Simulation summary

With r²SCAN+rVV10, we obtain for the etch step (*O)3Sn(OH) + HF(g) + H2O(g) → (*O)3SnF + H2O(g) + H2O(g) (HF replacing OH, with H2O as the proton's relay; Sn in place of the reacting Si atom) on α-cristobalite SiO2(101) surface with 4.9 single silanols/nm² (supercell cross-section 1.63 nm²) (remark: the saddle covers only a later part of the step; so low a frequency is only rough) a transition-state imaginary frequency ν‡ (lower limit) of 81 cm^-1.
With r²SCAN+rVV10, we obtain for the reaction GeH3SiH3(g) → GeH2SiH3* + H* (dissociative adsorption) at the two atoms of one dimer (bare Si and bare Si) on adsorbate-free Si(001)-(2 × 1) (slab area 2.36 nm² per cell) (remark: so low a frequency is only rough) a transition-state ν_imag (lower bound) of 151 cm^-1.